Simulation summary

[r2SCAN] Mg4Au3As in R-3m: calculated energy band gap = 0.00 eV
[HISS] Fe₄Co₃Pd (100) in I4/mmm, slab thickness = 3.8 Å: calculated energy band gap = 0.00 eV
[HSEsol] Cs2NiH4 in I4/mmm, (100) surface, 6.1 Å film: calculated energy band gap = 2.94 eV
[HSE06] K₄AgCl₅ in I4: calculated energy band gap = 4.62 eV
[HSE06] La₂Zn₂In (100) in P4/mbm, slab thickness = 14.4 Å: calculated energy band gap = 0.00 eV
[r2SCAN+rVV10] PbBi₂S₄ in R3̄m, free-standing 2D crystal, 1-layer: calculated energy band gap = 1.39 eV
[HSE06] TaAgS2 in P63/mmc: calculated energy band gap = 0.00 eV
[B3PW91] HgMg2SeSTe in Cm: calculated energy band gap = 1.39 eV